Calculated properties

arsenopyrite-type FeAsSe, Co_Fe by the study of a defect (r2SCAN, against HSE06's band edges) -> defect formation energy at mid-gap under the most favorable growth conditions -0.74 eV
Cd₅ZnO₆ in C2/m, Pᵢ by the study of a defect (r2SCAN, against HSE06's band edges) -> defect formation energy at mid-gap under the most favorable growth conditions -2.26 eV, interstitial formation energy at mid-gap (elemental reference) -5.49 eV